First-principles data

BiMgO3 [R3], at 600 K by DFT-r2SCAN => 50% thermal conductivity accumulation frequency 41 1/cm, 90% thermal conductivity accumulation frequency 183 1/cm